According to PBE+D3(BJ), InGa2As3 (Imm2, #44) (remark: doubtful: it includes the strain energy of another functional's geometry) has an E_f of -0.24 eV atom⁻¹.
At the HSE06 hybrid DFT level, Al5PAs3Sb (R3m) shows a computed bandgap energy of 1.12 eV.
At the MACE-MPA-0 (machine-learned potential) level, an ordered Hf0.5Zr0.5O2(100) slab (I-4m2, #119) (6.0 Å thick film) shows a γ_surf of 0.89 J/m^2.
At the rSCAN level, CsCl-type BeCo shows a total magnetic moment per atom of 0.23 μB/atom.
At the GGA-PBEsol level, the neutral Ta vacancy in ZrTaB4 (P6/mmm, #191) (supercell size: 24 atoms) shows a DOS near EF (about ±0.4 eV) of 0.130 states/eV per atom.
At the r2SCAN meta-GGA level, a CuPt-ordered GaP0.5As0.5(11-20) slab (9.7 Å thick film) (remark: doubtful: it includes the strain energy of another functional's geometry) shows a γ_surf of 0.79 J/m^2.
At the GGA-PBE level, the (010) surface of GaAlN2 (Cm) (7.9 Å film) (remark: doubtful: it includes the strain energy of another functional's geometry) shows a γ_surf of 2.16 J/m^2.
According to DFT-LDA, In6Ga4Al2As9N3 (P3m1, #156) has a DOS near EF (about ±0.4 eV) of 0.108 states/eV per atom.
At the r2SCAN meta-GGA level, a neutral As-on-Cd antisite in Cd2Sn2AsP3 (C2) (32-atom cell) (remark: doubtful) shows a total magnetization of the cell of 0.218 μB and a maximum atom-resolved spin moment of 0.036 μB.
According to GGA-PBEsol, a Ni3Al4(001) slab (C2/m, #12) (9.0 Å thick film) has a work function Φ of 4.51 eV.
At the PBE+D3(BJ) level, a two-dimensional crystal of 1T-HfS2 (2-layer-thick film) shows an electron affinity of 5.18 eV.
At the GGA-PBE level, the neutral Rh vacancy (site 2 of 2) in Rh6PbGe (P-6m2, #187) (supercell size: 24 atoms) shows a DOS near EF (about ±0.4 eV) of 1.027 states/eV per atom.
According to rSCAN, an ordered PbS0.5Se0.5(100) slab (Pmn21, #31) (8.6 Å thick film) (remark: doubtful: it includes the strain energy of another functional's geometry) has a γ_surf of 0.28 J/m^2.
According to PBE+D3(BJ), In4Te2SeS (Pm, #6) has a minimum optical phonon frequency ω_min at the Γ point (imaginary modes negative) of 36.25 cm-1.
According to GGA-PBEsol, a TiV3Al2C2(11-20) slab (P3m1, #156) (5.8 Å thick film) has a DOS near EF (about ±0.2 eV) of 0.688 states/eV per atom.
At the GGA-PBEsol level, FeCo6 (R-3) (remark: doubtful) shows a total magnetic moment per atom of 1.72 μB/atom.
According to MACE-MPA-0 (machine-learned potential), Ti2IrNiSi2 (Pmn21, #31) has a bulk modulus K of 179 GPa.
According to GGA-PBE, Cd3SeTe2 (P63mc) has a cell parameter a of 4.587 Å and a unit-cell edge length c of 22.52 Å.
At the GFN1-xTB (tight binding) level, Nb5Se2S2 (C2/m) shows a V/N of 17.6 Å³/atom.
At the GGA-PBE level, a SrCeO3(11-20) slab (P3m1, #156) (5.8 Å thick film) shows a γ_surf of 0.82 J/m^2.
At the DFT-LDA level, a TiSiC2(11-20) slab (P3m1, #156) (9.7 Å thick film) shows an electron affinity of 3.65 eV.
According to GGA-PBE, ordered GeTe0.5S0.5 (Pm, #6) has a V/N of 26.4 Å³/atom.
At the GGA-PBEsol level, orthorhombic SrZrO3 (Pnma, #62) shows a computed max. energy gap near EF of 3.767 eV and a computed HOMO-LUMO gap of 3.767 eV.
According to GGA-PBEsol, the (11-20) surface of SnGe2 (P3m1) (6.3 Å film, hydrogen-capped) has an electron affinity of 3.65 eV.
According to GGA-PBEsol, a (110) film of CoAl (about 8 Å thick, with Pt for the outermost Al) has a total magnetic moment per atom of 0.76 μB/atom.
According to PBE0@PBE, In2AlP2Sb (Imm2) has a computed Eg (direct) of 1.666 eV.
According to GGA-PBE, a neutral Co vacancy (next to 4 Co, 4 Fe and 4 Pt) in Fe2Pt3Co3 (P-4m2) (32-atom cell) has a DOS near EF (about ±0.4 eV) of 0.952 states/eV per atom, a spin polarisation in the vicinity of the Fermi level of -49.54 %, a total magnetization of the cell of 47.22 μB and a maximum atom-resolved spin moment of 3.006 μB.
Experiment gives bulk PbS (rocksalt, Fm-3m) a smallest direct gap of 0.41 eV (300 K). At the HSE06 hybrid DFT level, a PbS(10-10) slab (P63mc, #186) (7.1 Å thick film) shows a computed Eg (direct) of 1.487 eV.
At the r2SCAN meta-GGA level, a Cu substitutional on Ag in CaAg (Cmcm, #63) (1 out of 12) shows a DOS near EF (about ±0.4 eV) of 0.526 states/eV per atom.
According to GGA-PBEsol, an AlCu(11-20) slab (P-6m2, #187) (7.0 Å thick film) has a DOS near EF (about ±0.2 eV) of 0.312 states/eV per atom.
According to GGA-PBEsol, a Fe substitutional on Al in CsCl-type IrAl (1 out of 16) has a cell parameter a of 2.989 Å, an average bond length at the dopant site (8 nearest neighbors) of 2.597 Å and a ΔV_atom/V_atom of -0.103 %.
At the GGA-PBEsol level, Co3Pd (Pmmm, #47) shows a total magnetic moment per atom of 1.39 μB/atom.